Formula & Symmetry & Functional & Remark & Result \\
\hline
monolayer Mo0.75W0.25S2 stacked on monolayer GaS & - & HSE06 with r2SCAN's spin-orbit shift & - & calculated lower sheet's gap 3.30 eV; calculated upper sheet's gap 2.06 eV \\
ZnSnP2 (110)/CdSnP2 (110) & - & r2SCAN+rVV10 & - & work of separation 1.76 J/m²; shortest distance across 2.39 Å; interface dipole 0.0915 eV \\
P-3m1 Tm2O2S(0001) on Fm-3m Cs2PtCl6(111) & - & r2SCAN+rVV10 with HSE06 band edges & 4f levels left out & valence offset (film less substrate) 2.10 eV; conduction offset (film less substrate) 3.08 eV \\
Th (111)/Pt2Si3 (0001) & - & r2SCAN+rVV10 & - & work of separation 3.17 J/m²; shortest distance across 2.83 Å; contact potential -0.516 eV \\
WN (10-10)/Cu2SiS3 (010) & - & r2SCAN+rVV10 & - & shortest distance across 1.80 Å; interface dipole -0.171 eV \\
MgIn2GeN4 & I-42m & r2SCAN & - & bulk modulus 149 GPa \\
monolayer Sb2Te2Se stacked on monolayer SnS2 & - & r2SCAN+rVV10 with HSE06 band edges & this method failed a lab check: barrier for holes & hole barrier from the lower sheet into the upper -2.03 eV \\
SrSb2O6 (11-20)/TaBO4 (110) & - & r2SCAN+rVV10 with HSE06 band edges & - & valence offset (film less substrate) -0.950 eV; conduction offset (film less substrate) -1.39 eV \\